Calculated properties

- zinc-blende GaSb (F-43m), +1.2% biaxial strain in the (111) plane: r²SCAN+rVV10 atomic volume 29.1 A^3/atom
- Pt2B (Fm-3m): PBEsol formation energy -0.23 eV atom⁻¹
- K3AuSeS (R3c, no. 161): HSE06 (remark: doubtful: it includes the strain energy of another functional's geometry) energy relative to the composition-weighted average of K3AuSe2 and K3AuS2 in their R-3c forms 1.892 meV atom⁻¹
- Hf2MnPd (Fm-3m, no. 225): HISS (remark: without LO-TO splitting) highest optical phonon frequency at Γ 210 cm^-1